Computed values

Eu2SiS4 (space group P21/m) | r2SCAN shifted to the HSE06 gap | refractive index at 589 nm (along b) 2.44 | refractive index at 589 nm (nearly perpendicular to the bc plane) 2.45 | refractive index at 589 nm (at 5° from c) 2.82
PdC10N2H8Cl4 (space group P-1) | r2SCAN+rVV10 shifted to the HSE06 gap | refractive index at 589 nm (at 15° from a) 1.65 | refractive index at 589 nm (at 42° from b) 1.89 | refractive index at 589 nm (at 27° from c) 2.06
VBiCaO5 (space group Pbca) | r2SCAN shifted to the HSE06 gap | refractive index at 589 nm (along a) 2.12 | refractive index at 589 nm (along b) 2.14 | refractive index at 589 nm (along c) 2.12
Bi4O7 (space group P-1) | r2SCAN shifted to the HSE06 gap | refractive index at 589 nm (at 36° from a) 2.51 | refractive index at 589 nm (at 59° from b) 2.59 | refractive index at 589 nm (at 34° from c) 2.63
BiCa2SbO6 (space group R-3) | r2SCAN shifted to the HSE06 gap | refractive index at 589 nm (across c) 2.18 | refractive index at 589 nm (along c) 2.09
SnRbClF2 (space group Cm) | r2SCAN+rVV10 shifted to the HSE06 gap | refractive index at 589 nm (perpendicular to the bc plane) 1.69 | refractive index at 589 nm (along b) 1.71 | refractive index at 589 nm (along c) 1.88
NpFeRa2O6 (space group I4/mmm) | r2SCAN+U shifted to the HSE06 gap | refractive index at 589 nm (across c) 2.40 | refractive index at 589 nm (along c) 2.31
LuScCCl2 (space group P3m1) | r2SCAN+rVV10 shifted to the HSE06 gap | refractive index at 589 nm (across c) 3.29 | refractive index at 589 nm (along c) 2.60
In2MgBa2P4 (space group C2/m) | r2SCAN+rVV10 shifted to the HSE06 gap | refractive index at 589 nm (along b) 3.51 | refractive index at 589 nm (at 25° from c) 3.53 | refractive index at 589 nm (at 43° from a) 3.76
TiRb2I4Cl2 (space group C2/m) | r2SCAN+rVV10 shifted to the HSE06 gap | refractive index at 589 nm (at 46° from a) 2.42 | refractive index at 589 nm (at 38° from c) 2.86 | refractive index at 589 nm (along b) 4.37
C20H30Cl2MnN8O4 (space group P-1) | r2SCAN+rVV10 shifted to the HSE06 gap | refractive index at 589 nm (at 40° from b) 1.54 | refractive index at 589 nm (at 25° from c) 1.75 | refractive index at 589 nm (at 24° from a) 1.91
InSiTe3 (space group C2/m) | r2SCAN+rVV10 shifted to the HSE06 gap | refractive index at 589 nm (perpendicular to the ab plane) 3.39 | refractive index at 589 nm (along a) 3.98 | refractive index at 589 nm (along b) 4.09
InLaLi2O4 (space group I-42m) | r2SCAN shifted to the HSE06 gap | refractive index at 589 nm (across c) 1.96 | refractive index at 589 nm (along c) 1.99
PdK2Te3O12 (space group R-3m) | r2SCAN shifted to the HSE06 gap | refractive index at 589 nm (across c) 2.07 | refractive index at 589 nm (along c) 2.11
tetragonal RbCrF3 perovskite (space group I4/mcm) | r2SCAN+U shifted to the HSE06 gap | refractive index at 589 nm (across c) 1.60 | refractive index at 589 nm (along c) 1.51
MoF5 (space group Pbcm) | r2SCAN+U+rVV10 shifted to the HSE06 gap | refractive index at 589 nm (along a) 1.72 | refractive index at 589 nm (along b) 1.68 | refractive index at 589 nm (along c) 1.67
CdSb-type zinc monoarsenide | r2SCAN shifted to the HSE06 gap | refractive index at 589 nm (along a) 5.07 | refractive index at 589 nm (along b) 4.71 | refractive index at 589 nm (along c) 4.32
Sr3CaBi2O9 (space group P-1) | r2SCAN shifted to the HSE06 gap | refractive index at 589 nm (at 19° from a) 2.16 | refractive index at 589 nm (at 12° from c) 2.20 | refractive index at 589 nm (at 23° from b) 2.23
HfNiCsS3 (space group P-1) | r2SCAN shifted to the HSE06 gap | refractive index at 589 nm (at 30° from a) 2.07 | refractive index at 589 nm (at 28° from b) 2.33 | refractive index at 589 nm (at 60° from a) 3.10
Sr2CaSnTe4 (space group P2/m) | r2SCAN+rVV10 shifted to the HSE06 gap | refractive index at 589 nm (at 5° from a) 3.11 | refractive index at 589 nm (nearly perpendicular to the ab plane) 3.19 | refractive index at 589 nm (along b) 3.26
PdSO4 (palladium sulfate) (space group P4_2/m) | r2SCAN shifted to the HSE06 gap | refractive index at 589 nm (across c) 1.87 | refractive index at 589 nm (along c) 2.10
SrNaB5O9 (space group P2_1/c) | r2SCAN shifted to the HSE06 gap | refractive index at 589 nm (perpendicular to the ab plane) 1.55 | refractive index at 589 nm (along b) 1.60 | refractive index at 589 nm (along a) 1.60
Sr7SnP6 (space group Ibam) | r2SCAN+rVV10 shifted to the HSE06 gap | refractive index at 589 nm (along a) 3.30 | refractive index at 589 nm (along b) 3.21 | refractive index at 589 nm (along c) 2.95
RaIrF6 (space group R-3m) | r2SCAN shifted to the HSE06 gap | refractive index at 589 nm (across c) 1.74 | refractive index at 589 nm (along c) 1.76
Cd(BH4)2 (space group P42nm) | r2SCAN shifted to the HSE06 gap | refractive index at 589 nm (across c) 1.74 | refractive index at 589 nm (along c) 1.72
CuAgLa2O2S2 (space group P-4m2) | r2SCAN shifted to the HSE06 gap | refractive index at 589 nm (across c) 2.62 | refractive index at 589 nm (along c) 2.56
Cs2Ge4O9 (cesium tetragermanate) (space group P6_3/m) | r2SCAN shifted to the HSE06 gap | refractive index at 589 nm (across c) 1.76 | refractive index at 589 nm (along c) 1.81
Sr2BiCmO6 (space group P2_1/c) | r2SCAN shifted to the HSE06 gap | refractive index at 589 nm (nearly perpendicular to the ab plane) 2.27 | refractive index at 589 nm (at 22° from a) 2.29 | refractive index at 589 nm (at 21° from b) 2.30
Ta2BaN4 (space group Cc) | r2SCAN shifted to the HSE06 gap | refractive index at 589 nm (at 17° from a) 2.31 | refractive index at 589 nm (along b) 2.40 | refractive index at 589 nm (at 59° from c) 2.43
TaScSi2O8 (space group I-4m2) | r2SCAN shifted to the HSE06 gap | refractive index at 589 nm (across c) 1.94 | refractive index at 589 nm (along c) 2.00
CrSe2 (chromium diselenide) (space group R3m) | r2SCAN+rVV10 shifted to the HSE06 gap | refractive index at 589 nm (across c) 4.01 | refractive index at 589 nm (along c) 4.06
ordered NaAlTe0.5S1.5 (space group C2) | r2SCAN+rVV10 shifted to the HSE06 gap | refractive index at 589 nm (along a) 2.14 | refractive index at 589 nm (along b) 2.19 | refractive index at 589 nm (perpendicular to the ab plane) 2.25